First-principles data

rev-vdW-DF2 predicts that the band of the Hf-O stretch of O bonded to Hf and Si (mixed with the Si-O stretch of O bonded to Hf and Si; one mode per cell) at the reacting site after the step Hf-O-H* + SiH3(NiPr2) → Hf-O-SiH3* + HNiPr2 (earlier: HfCl4 binds at O-H and loses Cl as HCl, then H2O replaces the grafted group's Cl with OH, releasing HCl (three times)) on low-cristobalite SiO2(101) (single-silanol coverage: 4.9 nm⁻²) (slab model with a cell area of 1.6 nm²) (remark: not checked against measurements; the product may have lower forms; less sure, as it couples to atoms that were held) has an infrared intensity I⊥ (per cell, field perpendicular to the surface plane) of 44 km/mol.